According to PET-OMat-S+D3(BJ) (machine-learned potential), GaScIn₂N₄ [No. 160] has a formation energy of -0.48 eV per atom.

At the DFT (PBE) level, ScInN₂ [No. 166] (remark: doubtful: it includes the strain energy of another functional's geometry) shows a formation energy of -0.75 eV per atom.